Simulation summary

crystal  space group  system  theory  remark  result
AgTcO4  I41/a, tetragonal  -  WC  doubtful: it includes the strain energy of another functional's geometry  formation energy -1.07 eV per atom
Na2MgSn  P63/mmc, hexagonal  neutral Mg vacancy defect, under +1.5% of biaxial strain in the (0001) plane, 32-atom cell  TPSS  doubtful  net spin moment of the cell 0.180 μB; largest spin moment on one atom 0.023 μB
1T-TiSe2  P-3m1  sheet, 1 layer  LDA  -  density of states within about 0.2 eV of the Fermi level 0.316 states/eV per atom
HfTi5N6(100)  C2/m, monoclinic  13.6 Å film  PBEsol  -  mean distance to the nearest neighbour 2.053 Å; distance between the film's outermost nuclei 12.00 Å; shortest distance between two atoms 1.965 Å
AlSc2N3  Immm  -  AM05  doubtful: it includes the strain energy of another functional's geometry  formation energy -1.62 eV per atom
W2SSe3  P2/m, monoclinic  sheet, 2 layers  rev-vdW-DF2  -  ionization energy 5.39 eV
ZrTiN2(110)  P4/mmm, tetragonal  4.5 Å film  PET-OMat-S (machine-learned potential)  -  surface energy 1.13 J/m²
ferroelectric NaNO2(010)  -  5.4 Å film  LDA  -  surface energy 0.51 J/m²